trigonal C3 Hf1 Nb2 (#164), (10-10)-oriented surface, film 8.3 angstroms in thickness | DFT (PBEsol) | D(E) averaged from about 0.2 eV below to about 0.2 eV above E_F 0.377 states/eV per atom
rhombohedral B2 Ga2 In1 P5 (#160), (11-20)-oriented surface, film 7.3 angstroms in thickness | DFT-LDA | electron affinity 4.6 eV
cubic Ir1 Mg1 Ni1 Sc1 (#216) | r2SCAN meta-GGA | formation energy per atom -0.6 eV/atom
tetragonal Y5 Zn1 (#123), (110)-oriented surface, film 5.0 angstroms in thickness | r2SCAN meta-GGA (remark: doubtful: it includes the strain energy of another functional's geometry) | surface energy 1.0 J/m^2